Calculated properties

* KAg2MnBr6 (P1): r²SCAN+U+rVV10 nearest neighbours (Mn–Br) 2.64 Å, nearest neighbours (Ag–Br) 2.67 Å, nearest neighbours (K–Br) 3.21 Å
* monoclinic In2S3 (P2_1/m): r2SCAN electrons per atom (filled shells, In 5s) 0.9, band centre from the valence band top (filled shells, In 5s) -5.68 eV, electrons per atom (filled shells, In 5p) 1.5, electrons per atom (filled shells, S 3p) 4.6, band centre from the valence band top (filled shells, S 3p) -1.97 eV
* cubic TiCoPdAl (F-43m): r2SCAN electrons per atom (filled shells, Al 3p) 2.6, band centre from the Fermi level (filled shells, Al 3p) -3.44 eV
* MgZr3C2 (P63/mmc): r2SCAN (remark: metallic, and in good metals electrons carry most of the heat) bulk over shear modulus 2.59, longitudinal sound speed 5.78 km/s, transverse sound speed 2.92 km/s, mean sound speed 3.27 km/s, Debye temperature 377 K, minimum lattice thermal conductivity 0.97 W/(m K)
* monoclinic C3H6N6O (P2_1/c): r²SCAN+rVV10 energy of formation 0.06 eV/atom
* V4Ga3 (I4/mmm): r2SCAN (remark: metallic, and in good metals electrons carry most of the heat) bulk over shear modulus 1.62, longitudinal sound speed 5.52 km/s, transverse sound speed 3.21 km/s, mean sound speed 3.57 km/s, Debye temperature 436 K, minimum lattice thermal conductivity 1.1 W/(m K)
* chalcopyrite BeSiN2: r2SCAN gap slope with pressure 1.0 meV/GPa, calculated gap slope with log volume -0.25 eV, calculated least direct gap slope with log volume -0.25 eV, hydrostatic bulk modulus 238 GPa
* monoclinic CuZnPdF6 (C2/c): r²SCAN+U electrons per atom (filled shells, Cu 3d) 9.1, band centre from the valence band top (filled shells, Cu 3d) -3.78 eV, electrons per atom (filled shells, Zn 3d) 10, band centre from the valence band top (filled shells, Zn 3d) -4.32 eV, electrons per atom (filled shells, Pd 4d) 8.3, band centre from the valence band top (filled shells, Pd 4d) -1.84 eV
* tetragonal La3AgZn2 (P4/mmm): r2SCAN colour CIELAB (L*) 81, colour CIELAB (a*) -2, colour CIELAB (b*) 0.00, colour CIELAB (C*) 2
* Th2AmAs3 (Immm): r²SCAN+rVV10 nearest neighbours (Th–As) 2.99 Å, nearest neighbours (Am–As) 3.00 Å
* orthorhombic ZrI2Br (Cmcm): HSE06 calculated band gap 0.61 eV
* ZnSnP14 (Pnma): r2SCAN distance to the next valence band 0.00 eV